First-principles data

Q: What does r²SCAN+rVV10 give for AlSiSe$_{3}$ [No. 162]?
A: The formation energy from the elements is -0.72 eV/atom.

Q: What does r²SCAN+rVV10 give for AlBS$_{3}$ [No. 9]?
A: The formation energy from the elements is -0.79 eV/atom.

Task: estimate the r²SCAN result for Tl$_{2}$MgNiAl$_{10}$F$_{36}$ [No. 156].
Answer: formation energy from the elements -3.62 eV/atom

Task: estimate the r²SCAN result for PaUTi [No. 194].
Answer: formation energy from the elements -0.03 eV/atom

Task: estimate the r²SCAN result for LaSi$_{2}$ [No. 191].
Answer: formation energy from the elements -0.67 eV/atom
When LaSi2 (I41/amd) is measured, the formation enthalpy is -183 kJ/mol (298 K).

Task: estimate the r²SCAN result for Zn$_{2}$SnON$_{2}$ [No. 119].
Answer: formation energy from the elements -0.59 eV/atom

Task: estimate the r²SCAN result for AgCdAlTeSe$_{2}$ [No. 20].
Answer: formation energy from the elements -0.64 eV/atom

Q: What does r²SCAN give for AlGeTaO6 [P42nm]?
A: The formation energy from the elements is -2.71 eV/atom.

Task: estimate the r²SCAN result for YMnCo$_{4}$ [No. 186].
Answer: formation energy from the elements -0.12 eV/atom

Task: estimate the r²SCAN result for Li2Ba3Fe4As6 [Immm].
Answer: formation energy from the elements -0.80 eV/atom

Task: estimate the r²SCAN+rVV10 result for WSbI [No. 186].
Answer: formation energy from the elements 0.42 eV/atom

Q: What does r²SCAN give for In$_{2}$ON [No. 123]?
A: The formation energy from the elements is -0.42 eV/atom.

Task: estimate the r²SCAN result for Li3NbO4 [I-43m].
Answer: formation energy from the elements -2.63 eV/atom

Task: estimate the r²SCAN result for ReIrSi2 [P21].
Answer: formation energy from the elements -0.43 eV/atom

Q: What does r²SCAN give for Ca$_{5}$Ga$_{6}$O$_{14}$ [No. 36]?
A: The formation energy from the elements is -2.59 eV/atom.

Task: estimate the r²SCAN result for Fe$_{4}$Co$_{3}$Ni [No. 229].
Answer: formation energy from the elements -0.15 eV/atom